Simulation summary

| crystal | space group | theory | mean Lu–neighbor distance (7 nearest neighbors) [Å] |
|---|---|---|---|
| lanthanum lutetium oxide | P2₁/m | DFT-PBEsol | 2.332 |